Q: What does PBEsol on r2SCAN+rVV10 geometries give for perovskite-type NdGaO3 (stress-free, space group Pnma, pseudocubic axes a ≤ b ≤ c) (remark: not checked against measurements)?
A: The ⟨Z*_aa⟩ of Nd is 3.89 e, the average Nd Born charge Z* parallel to b is 4.17 e, the mean cc component of the Born effective charge tensor of Nd is 4.17 e, the ⟨Z*_aa⟩ of Ga is 3.35 e, the average Ga Born charge Z* parallel to b is 3.32 e and the mean cc component of the Born effective charge tensor of Ga is 3.32 e.